First-principles data

Task: estimate the optB88-vdW result for CaC2 (I4/mmm) (+3% biaxial strain in the (001) plane).
Answer: calculated E$_{gap}$ 1.76 eV

Q: What does LDA give for HfPdNiGa (F$\bar{4}$3m)?
A: The calculated E$_{gap}$ is 0.00 eV.

Q: What does r2SCAN give for CBrN (Pmmn) (-1.6% biaxial strain in the (010) plane)?
A: The calculated E$_{gap}$ is 5.55 eV.

Task: estimate the rMS-RPBEl result for TiC (P63/mmc) (at 6 GPa).
Answer: calculated E$_{gap}$ 0.00 eV

Q: What does M06-SX give for Sc$_6$ZnHgN$_2$ (R32)?
A: The calculated E$_{gap}$ is 0.00 eV.

Task: estimate the HSE06 result for Ni$_2$Cu$_7$ (Immm).
Answer: calculated E$_{gap}$ 0.00 eV

When ZnSe (P63mc) is measured, the band gap is 2.79 eV (wurtzite, 300 K, direct).
Q: What does r2SCANh give for wurtzite ZnSe (P63mc)?
A: The calculated E$_{gap}$ is 2.45 eV.

Task: estimate the r2SCANh result for α-Mg$_2$V$_2$O$_7$ (-3% uniaxial strain along [010]).
Answer: calculated E$_{gap}$ 4.54 eV

Task: estimate the HSE06 result for ZnSnAsP (I212121) (+3.6% uniaxial strain along [100], other dimensions held).
Answer: calculated E$_{gap}$ 0.92 eV

Q: What does AM05 give for WV$_2$C (Cmcm) (+1% uniaxial strain along [100])?
A: The calculated E$_{gap}$ is 0.00 eV.

Q: What does r2SCAN give for Cu$_2$HgHfS$_3$Se (Cm)?
A: The calculated E$_{gap}$ is 0.71 eV.

In experiments on CaCl2 (Pnnm), the band gap is 10.5 eV (single crystal, XPS and quantum yield).
Q: What does r2SCAN+rVV10+SOC give for CaCl2 (Pnma) (remark: doubtful: it relaxed to a cell whose proportions differ from the given one's by over 8%)?
A: The calculated E$_{gap}$ is 5.95 eV.